Simulation summary

Within LAK on r2SCAN geometries, an O atom (bonded to 3 Ga at 1.80 to 2.06 Å) in amorphous oxide with a metal composition of In:Ga:Zn = 1:4:1 (defect-free, quenched sample 7) (remark: such values missed their lab check; a learned potential made the glass) is found to have a ¹⁷O C_Q of 4.75 MHz.
An O atom (bonded to 2 In, 1 Ga and 1 Zn; to 1 In, 1 Ga and 1 Zn without the defect; 2.48 Å from the defect) at interstitial H (charge -1; as H on metal; nearest metals Zn at 1.9 Å, Ga at 2.0 Å, In at 2.1 Å, In at 3.1 Å and In at 3.1 Å) in amorphous In-Ga-Zn oxide (In:Ga:Zn = 10:1:1) was studied in LAK on r2SCAN geometries (remark: such values missed their lab check; a learned potential made the glass; usually not the lowest form at this charge), where its ¹⁷O C_Q equals -4.10 MHz.
Within HSE06 on r2SCAN geometries, an O atom (bonded to 4 In; 2.66 Å from the defect) at an O vacancy holding one H (charge +1; as H on metal; the missing O was bonded to 3 In; nearest metals In at 2.1 Å, In at 2.2 Å, In at 2.3 Å, In at 3.1 Å and In at 3.2 Å) in In2O3 (amorphous) (remark: such values missed their lab check; a learned potential made the glass) is found to have a ¹⁷O C_Q of 1.88 MHz.
Within LAK on r2SCAN geometries, an O atom (bonded to 3 In at 2.10 to 2.16 Å) in amorphous oxide with a metal composition of In:Ga:Zn = 3:1:1 (defect-free, quenched sample 8) (remark: such values missed their lab check; a learned potential made the glass) is found to have a ¹⁷O C_Q of 4.39 MHz.